bare NiAl(110) surface, ordered monolayer of the sulfonic acid C8H18O3S (R-SO3H → RSO3* + ½ H2, R = octyl), molecular coverage 4.33 nm⁻², 1 per periodic cell by optB88-vdW on rev-vdW-DF2 geometries (remark: not checked against measurements) -> energy change per molecule on reaction of the gas with the uncoated surface (negative if energy is released) -2.88 eV
pristine (110) facet of Ta, ordered monolayer of the carboxylic acid C12H25NO2 (R-COOH → RCOO* + ½ H2, R = 11-aminoundecyl), molecular coverage 5.21 nm⁻², 2 per periodic cell by rev-vdW-DF2 (remark: not checked against measurements; a carboxylate has bent over, and binds through its carbon too) -> energy change per molecule on reaction of the gas with the uncoated surface (negative if energy is released) -4.10 eV, monolayer formation energy per unit area from the uncoated surface and the gas (negative if favourable) -21.4 eV/nm²
pristine (111) facet of Al, ordered monolayer of the thiol C11H22S (R-SH → RS* + ½ H2, R = undec-10-enyl), molecular coverage 4.84 nm⁻², 1 per periodic cell by optB88-vdW on rev-vdW-DF2 geometries (remark: not checked against measurements; a thicker slab binds a little more weakly) -> energy change per molecule on reaction of the gas with the uncoated surface (negative if energy is released) -2.35 eV
pristine (111) facet of Au, ordered monolayer of the phosphonic acid C12H11O3P (R-PO(OH)2 → RPO3H* + ½ H2, R = biphenyl-4-yl), molecular coverage 4.58 nm⁻², 2 per periodic cell by r²SCAN+rVV10 on rev-vdW-DF2 geometries (remark: not checked against measurements; without the herringbone reconstruction) -> energy change per molecule on reaction of the gas with the uncoated surface (negative if energy is released) -1.30 eV, bare-substrate work function 5.29 eV
pristine (110) facet of Cu, ordered monolayer of the phosphonic acid C12H27O3P (R-PO(OH)2 → RPO3H* + ½ H2, R = dodecyl), molecular coverage 4.46 nm⁻², 2 per periodic cell by rev-vdW-DF2 (remark: not checked against measurements; a thicker slab binds a little more weakly) -> energy change per molecule on reaction of the gas with the uncoated surface (negative if energy is released) -2.91 eV, monolayer formation energy per unit area from the uncoated surface and the gas (negative if favourable) -13.0 eV/nm²
bare rutile TiO2(110), ordered monolayer of the phosphonic acid C11H25O3P (R-PO(OH)2 → RPO3H* + H*, R = undecyl, H* on a surface anion), 5.23 molecules per nm², 2 per cell by r²SCAN+rVV10 on rev-vdW-DF2 geometries (remark: not checked against measurements; sensitive to the slab's thickness; not every molecule is bonded to the surface; protons moved, so the layer isn't quite the equation's product) -> energy change per molecule on reaction of the gas with the uncoated surface (negative if energy is released) -2.92 eV
clean rutile GeO$_2$(110), ordered monolayer of the amine C10H6F17N (R-NH2 → RNH2*, R = 1H,1H,2H,2H-perfluorodecyl), molecular coverage 2.8 nm⁻², 1 per periodic cell by BEEF-vdW on rev-vdW-DF2 geometries (remark: not checked against measurements; sensitive to the slab's thickness) -> energy change per molecule on reaction of the gas with the uncoated surface (negative if energy is released) -2.25 eV
bare wurtzite ZnO(10-10), ordered monolayer of the carboxylic acid C13H10O2 (R-COOH → RCOO* + H*, R = biphenyl-4-yl, H* on a surface anion), 2.98 molecules per nm², 1 per cell by optB88-vdW on rev-vdW-DF2 geometries (remark: not checked against measurements) -> energy change per molecule on reaction of the gas with the uncoated surface (negative if energy is released) -3.38 eV
bare hexagonal La2O3(0001), ordered monolayer of the phosphonic acid C10H6F17O3P (R-PO(OH)2 → RPO3H* + H*, R = 1H,1H,2H,2H-perfluorodecyl, H* on a surface anion), 2.49 molecules per nm², 1 per cell by optB88-vdW on rev-vdW-DF2 geometries (remark: not checked against measurements; protons moved, so the layer isn't quite the equation's product; includes a rearrangement of the surface) -> energy change per molecule on reaction of the gas with the uncoated surface (negative if energy is released) -4.79 eV
bare AlN(10-10), ordered monolayer of the phosphonic acid C6H2F5O3P (R-PO(OH)2 → RPO3H* + H*, R = pentafluorophenyl, H* on a surface anion), 4.32 molecules per nm², 2 per cell by rev-vdW-DF2 (remark: not checked against measurements; protons moved, so the layer isn't quite the equation's product; the molecules pull a cation off the surface, and may etch it) -> energy change per molecule on reaction of the gas with the uncoated surface (negative if energy is released) -5.80 eV, monolayer formation energy per unit area from the uncoated surface and the gas (negative if favourable) -25.0 eV/nm²
bare Ir(111), ordered monolayer of the amine C6H7N (R-NH2 → RNH2*, R = phenyl), 3.93 molecules per nm², 2 per cell by rev-vdW-DF2 (remark: not checked against measurements; a thicker slab probably binds a little more strongly) -> energy change per molecule on reaction of the gas with the uncoated surface (negative if energy is released) -1.25 eV, monolayer formation energy per unit area from the uncoated surface and the gas (negative if favourable) -4.9 eV/nm²
bare GaN(10-10), ordered monolayer of the carboxylic acid C5H10O2 (R-COOH → RCOO* + H*, R = butyl, H* on a surface anion), 3.04 molecules per nm², 1 per cell by r²SCAN+rVV10 on rev-vdW-DF2 geometries (remark: not checked against measurements) -> energy change per molecule on reaction of the gas with the uncoated surface (negative if energy is released) -4.02 eV